Simulation summary

* ZnMgCd6S6Se2 [Fmm2], ε_biax = +3.6% in the (010) plane: hybrid DFT (HSE06) computed bandgap 1.75 eV
* mercuric cyanamide [P21/c]: hybrid DFT (HSE06) computed bandgap 3.03 eV
* RhV4Nb [F-43m]: hybrid DFT (HSE06) V/N 14.0 Å³ per atom
* TlHBr2 [I4/mcm]: DFT-PBEsol V/N 26.7 Å³ per atom
* Zr2CrWTa4C8 [P-1], +1.5% biaxial strain in the (001) plane: OFR2 net spin moment 0.13 μ_B/atom
* MoW2NbS8 [P3m1], +1.2% uniaxial deformation along [1-100]: N12 D(E) averaged from about 0.4 eV below to about 0.4 eV above E_F 0.202 states/eV per atom
* Zn3MgSe2Te2 [Cmmm], in the MgCd3Se2Te2 lattice: hybrid DFT (HSE06) computed bandgap 0.00 eV
* Pb2Sn2GeSTe4 [Imm2], ε_biax = -0.5% in the (001) plane: SevenNet-l3i5 (machine-learned potential) strain energy 0.476 meV atom⁻¹, average in-plane stress (tensile positive) -0.488 GPa